With r2SCAN, we obtain for Y2W2O9 [P21/c] an E_f of -3.01 eV per atom.

Calculations on rhombohedral CuPt7N16 [#148] with r2SCAN yield an E_f of 0.41 eV per atom.

With r2SCAN, we obtain for tetragonal Ca2Pd4As3 [#119] an E_f of -0.86 eV per atom.

Calculations on double perovskite Ba2MgMoO6 with r2SCAN yield an E_f of -2.90 eV per atom.

Calculations on tetragonal MnCo4Ga5 [#123] with r2SCAN yield an E_f of -0.18 eV per atom.

Calculations on Hf6C2N3 [P-31m] with PBEsol yield an E_f of -1.37 eV per atom.

With HSE06, we obtain for triclinic CuNi7S16 [#2] an E_f of -0.54 eV per atom.

Calculations on orthorhombic Dy2Ni2Tl [#65] with r2SCAN yield an E_f of -0.50 eV per atom.

Calculations on rhombohedral CdGaSbTe [#160] with HSE06 yield an E_f of -0.38 eV per atom.

With HSEsol, we obtain for tetragonal Tl24CaHg7Br40 [#119] an E_f of -0.83 eV per atom.

With r2SCAN, we obtain for orthorhombic TaMnB3 [#63] (no spin) an E_f of -0.53 eV per atom.

With HSE06+D3, we obtain for rhombohedral ScSbTe3 [#160] an E_f of -0.78 eV per atom.

Calculations on rhombohedral Pb3CdSe4 [#166] with r2SCAN yield an E_f of -0.66 eV per atom.

Calculations on LaVO3 [Pnma] with r2SCAN yield an E_f of -3.29 eV per atom.

Calculations on orthorhombic NaGd2CuS4 [#63] with r2SCAN yield an E_f of -1.83 eV per atom.

Calculations on monoclinic Ba2Cu2ThS5 [#12] with r2SCAN+rVV10 yield an E_f of -1.83 eV per atom.

Calculations on trigonal Sr2Bi2Te5 [#164] with rev-vdW-DF2 yield an E_f of -0.89 eV per atom.

Calculations on monoclinic Ti6O11(OH)2 [#12] with r2SCAN yield an E_f of -2.98 eV per atom.

Calculations on Sr2FeTaO6 [C2/m] with r2SCAN+rVV10 yield an E_f of -3.01 eV per atom.

Calculations on monoclinic HfO2 [P21/c] with r2SCAN yield an E_f of -3.80 eV per atom. In experiments on HfO2 (P21/c), the formation enthalpy is -1117.6 kJ/mol (monoclinic, 298 K, combustion calorimetry).

With PBEsol, we obtain for BiCo2O6 [P-31m] an E_f of -1.06 eV per atom.

With r2SCAN, we obtain for orthorhombic SrCdGeS4 [#40] an E_f of -1.17 eV per atom.

With r2SCAN+rVV10, we obtain for Sm4Cu5P7 [I-42m] an E_f of -0.94 eV per atom.

Calculations on hexagonal Sr3Ta6Si4O26 [#189] with HSE06 yield an E_f of -3.06 eV per atom.